We ran r²SCAN+U on monoclinic Ba4Fe3O10 (space group C2/m, monoclinic) and found that its density is 5.90 g/cm³.
We ran r²SCAN+U+rVV10 on TlCrF3 (space group P3121) and found that its volume is 14.9 Å³ per atom.
When tetragonal KCaO6(O2) (space group I-4c2, tetragonal) (compare: mixture) is calculated with PBE against the same mixture, the energy in PBE above the mixture of its competing phases is 74 meV per atom.
We ran r²SCAN+rVV10 on tetragonal KAgSe (space group P4/nmm, tetragonal) and found that its density is 4.93 g/cm³ and its cohesive energy is 3.06 eV/atom. Experiment gives it a density of 4.84 g/cm³ (PbFCl type, X-ray density, X-ray diffraction).
When monoclinic Pd5Cl14 (space group C2/m, monoclinic) (gap: HSE06, wavelength: 589, thickness: 500) is calculated with an independent-particle absorption spectrum (r²SCAN+rVV10, shifted to HSE06's gap), the calculated height of the onset of absorption above the band gap is 0.03 eV, the spread of the onset of absorption between polarisations is 0.01 eV, the absorption coefficient at 589 nm is 67.79 per μm, the limiting solar efficiency of a film 500 nm thick is 28.3 % and the birefringence at 589 nm is 2.182.
When orthorhombic Li2AgAs (space group Cmcm, orthorhombic) is calculated with DFT-HSE06, the calculated band gap is 0.48 eV.
We ran DFT-HSE06 on rhombohedral NaSbF6 (sodium hexafluoroantimonate(V)) (space group R-3, rhombohedral) and found that its calculated band gap is 7.83 eV.
When cubic Fe3Rh (space group Fm-3m, cubic) (double counting: fixed, kelvin: 1200) is calculated with PBEsol+DMFT at 1200 K with a fixed double counting, the magnetic ions' share of the states at the poorer edge of the gap by DMFT, taken as 0 if there is no gap or a wide band sets it is 0.0 %.